Computed values

1. Li2PdO2 (Immm), -2.25% uniaxial strain along [010]: GGA-PBEsol longitudinal speed of sound in a polycrystal 5.818 km/s, transverse speed of sound in a polycrystal 3.070 km/s, elastic Debye temperature 472.2 K
2. ordered KI0.5Cl0.5 (P4/mmm, #123): GGA-PBEsol longitudinal speed of sound in a polycrystal 2.999 km/s, transverse speed of sound in a polycrystal 1.664 km/s, elastic Debye temperature 164.6 K
3. B1 scandium monoarsenide: PET-OMat-S (machine-learned potential) longitudinal speed of sound in a polycrystal 5.588 km/s, transverse speed of sound in a polycrystal 3.235 km/s, elastic Debye temperature 389.3 K
4. gallium(III) antimonide-I, at 2 GPa: PET-OMAD-S (machine-learned potential) longitudinal speed of sound in a polycrystal 3.991 km/s, transverse speed of sound in a polycrystal 2.126 km/s, elastic Debye temperature 234.4 K; vs observed: GaSb (F-43m) at ambient pressure: longitudinal speed of sound 4.26 km/s (298 K), transverse speed of sound 2.52 km/s; GaSb (zincblende, F-43m) at ambient pressure: Debye temperature 266.1 K (from elastic constants, referred to 0 K)
5. AlBP2 (P-4m2, #115), -1.5% biaxial strain in the (110) plane: GGA-PBEsol longitudinal speed of sound in a polycrystal 9.130 km/s, transverse speed of sound in a polycrystal 5.292 km/s, elastic Debye temperature 702.5 K
6. Heusler HfPd2Ga: PET-OMAD-S (machine-learned potential) longitudinal speed of sound in a polycrystal 3.852 km/s, transverse speed of sound in a polycrystal 1.115 km/s, elastic Debye temperature 150.4 K
7. antifluorite sodium monoxide: GGA-PBE longitudinal speed of sound in a polycrystal 6.071 km/s, transverse speed of sound in a polycrystal 3.607 km/s, elastic Debye temperature 486.8 K
8. B2 MgAu (Pm-3m): PET-OMat-S (machine-learned potential) longitudinal speed of sound in a polycrystal 3.490 km/s, transverse speed of sound in a polycrystal 1.786 km/s, elastic Debye temperature 227.2 K